{"formula": "Rb2ZrAs2", "sg": "Ibam", "case": "(010) surface", "xc": "r²SCAN", "ionization potential [eV]": 2.64}
{"formula": "Mn2TiO4", "sg": "P4322", "xc": "r²SCANh", "formation energy [eV per atom]": -2.65, "experimental value": "formation enthalpy = -2.5911 eV/atom (tetragonal, 298 K)"}
{"formula": "In5Sn2Bi5", "sg": "C2/m", "xc": "r²SCAN+rVV10", "shear modulus [GPa]": 6, "Young's modulus [GPa]": 18}
{"formula": "Ti8Sb", "sg": "R-3", "case": "(11-20) surface", "xc": "r²SCAN", "surface energy [J/m²]": 1.83}
{"formula": "SrBiO2(NO3)", "sg": "Cm", "case": "(041) surface", "xc": "r²SCAN", "remark": "perhaps lowered by a distortion", "surface energy [J/m²]": 0.50}
{"formula": "Hg4CdSe5", "sg": "I-4", "case": "(312) surface", "xc": "r²SCAN", "surface energy [J/m²]": 0.23}
{"formula": "Ra2Ga2O5", "sg": "Pbca", "xc": "HSE", "theoretical least direct gap [eV]": 4.29}
{"formula": "Ta5Au", "sg": "Cmmm", "xc": "r²SCAN", "bulk modulus [GPa]": 209}
{"formula": "BeHgSi2P4", "sg": "I-4", "case": "(103) surface", "xc": "r²SCAN", "remark": "may be polar", "surface energy [J/m²]": 0.94}
{"formula": "CdCo2O4 spinel", "xc": "r²SCAN+rVV10", "formation energy [eV per atom]": -1.36}
{"formula": "pyrite-type NiS2", "sg": "Pa-3", "xc": "HSE", "theoretical least direct gap [eV]": 2.49}
{"formula": "Mg4CdTe5", "sg": "I-4", "case": "(120) surface", "xc": "r²SCAN+rVV10", "ionization potential [eV]": 5.98}